| Compound | Space group | System | Functional | Remark | Result |
|---|---|---|---|---|---|
| gas-phase dissociative ionization e⁻ + BMe2(NH3) → BMe2⁺ + NH3 + 2 e⁻ | - | - | r²SCAN-D4//ωB97X-D3(BJ) | not checked against measurements | thermodynamic threshold (T = 0 K) 6.96 eV |
| surface step RhF* -> Rh* + F* on MnP-type RhSi (011), Si-terminated, in the b < a < c axis setting | - | - | RPBE//rev-vdW-DF2 | a bond is so stretched that an adsorbate may be little more than its pieces | forward barrier Ea,fwd, referenced to the adsorbed reactant 0.26 eV |
| chlorine-passivated Si(100)-2×1 surface with a single Cl on every dimer atom | - | F atom (in C2HF3O2; bonded to C; one of 3 alike) of reacted CF3COOH (inserted into a surface Si-Si bond), θ = 0.85 nm⁻² | r²SCAN ΔSCF on r²SCAN+rVV10 geometries | other products may be lower | fluorine 1s ionisation energy referred to the adsorbate-free surface's vacuum level after calibration against a single measured line 693.14 eV |
| gas-phase DEA reaction POF2 + e⁻ → POF⁻ + F | - | - | PBE0-D3(BJ)//ωB97X-D3(BJ) | not checked against measurements | thermodynamic threshold (T = 0 K) 2.44 eV |
| lithium strontium germanide LiSr2Ge3 | Fddd, #70 | crystal structure from r²SCAN, cell edges a, b, c in order of increasing length | PBEsol + Boltzmann transport with a constant mean free path | the same calculation in r2SCAN missed its lab check; so anisotropic that a polycrystal's value can lie far from the mean | apparent Hall density at T = 295 K based on the magnitude of the average RH 0.467 ×10²² cm⁻³; μH/λ at 295 K (mean free path λ in nm) 1.20 cm² V⁻¹ s⁻¹ |
| amorphous BN with sp² bonding | - | one Ne atom, most stable site in a single supercell, center 2.9 Å from the nearest unperturbed host atom, shortest guest–host distance d(Ne–B) = 2.93 Å | r²SCAN+rVV10 | not checked against measurements; the glass is a bond-switching model; bonds of the glass change; counted from a lower form of the glass | solution energy E_sol (gas-phase reference, negative = bound) -0.17 eV; zero-point vibrational energy (ZPVE) correction to the solution energy 0.01 eV |
| clean ruthenium (0001) versus OH-terminated amorphous SiO2 (4.1 OH/nm²) | - | initial uptake of tricarbonyl(trimethylenemethane)ruthenium after the inhibitor iodoethane (100 Pa; a full layer wherever it stays), p_precursor = 10 Pa | transition-state theory on rev-vdW-DF2//r²SCAN+rVV10 (no better than guessing on published processes) | this method missed its lab check on sticking probabilities; first steps on ideal surfaces, not a film's selectivity; one patch of a glass that a learned potential made; the reference surface relaxed to a lower form; the slab has a lower form; this approach missed its lab check on selectivity; uptake on Ru(0001) is rough | log10[uptake rate on Ru(0001) / uptake rate on SiO2] at 150 °C -5.0 |
| N2H4(ads) → NH2NH(ads) + H(ads) on the W(110) surface | - | - | RPBE//rev-vdW-DF2 | not checked against measurements | ΔrE for separately adsorbed species -1.22 eV |
| P overlayer of adatoms on Si-terminated Mo5Si3(110) | - | slab area 1.01 × 10⁻¹⁴ cm² per cell | r²SCAN+rVV10//rev-vdW-DF2 | not checked against measurements; lies above a mixture of thinner and denser layers in rev-vdW-DF2 | mean formation energy per adsorbate at 9.9 per nm², against PH3(g) and H2(g) -0.65 eV |
| association complex formed by Rh(CH2CHCH2)3 and AlI3 in the gas phase before they exchange ligands to yield Rh(CH2CHCH2)2I and Al(CH2CHCH2)I2 | - | spin multiplicity 1 | PW6B95-D3(BJ)//ωB97X-D3(BJ) | not checked against measurements | enthalpy at 298 K with respect to the infinitely separated reactants -72.8 kJ mol⁻¹ |
| Ti(NMe2)4 adsorbed on Ge(100)-(2×1), with one Cl on each dimer atom | - | coverage 0.78 per nm², reacted: split into TiC6H18N3Cl (with Cl from the surface, unbound) and C2H6N (on Ge), 1 Ti-N bond opened | RPBE-D3//r²SCAN+rVV10 | not checked against measurements; other products may be lower | E_ads for reactive adsorption from the gas phase (negative if exothermic) -1.14 eV |
| Ir | Fm-3m | P migration by the interstitial mechanism | RPBE + harmonic transition-state theory on rescaled r²SCAN geometries and vibrations | not checked against measurements; the small cell strains the interstitial, raising its energy; the small cell strains the saddle, raising its energy; most of the impurity would be trapped at vacancies, so a measured diffusivity would be lower | common logarithm of the diffusion constant in m² s⁻¹ at 100 °C -35.0; common logarithm of the diffusion constant in m² s⁻¹ at 400 °C -22.1; common logarithm of the diffusion constant in m² s⁻¹ at 800 °C -16.2; diffusion Ea (local Arrhenius slope, 400 °C) 2.14 eV; log₁₀[D₀/(m² s⁻¹)] at 400 °C -6.1 |